Calculated properties

compound; system; functional; remark; binding energy of the Mo 3d5/2 photoemission line (zero at the Fermi level, calibrated using one measured line) [eV]; binding energy offset of the molybdenum 3d5/2 photoemission peak from the substrate's own peak [eV]; initial-state contribution to the Mo 3d5/2 core-level shift relative to the substrate peak [eV]; core-hole screening contribution to the Mo 3d5/2 BE shift relative to the substrate signal [eV]
Mo(110) surface with a 1/2 ML (2×1) oxygen overlayer in threefold sites; "surface Mo atom (bonded to 2 O and 10 Mo, and to N of the adsorbate; 1.0 Å below the adsorbate-free surface's top heavy atom) beside reacted HfCp(NMe2)3 (split into C9H17HfN2 (on Mo and O) and C2H6N (on Mo)), adsorbed at a surface density of 0.89 × 10¹⁴ per cm²"; r²SCAN ΔSCF on r²SCAN+rVV10 geometries; "its lab check passed, but had no case like this; other products may be lower"; 228.41; 0.52; 0.61; -0.09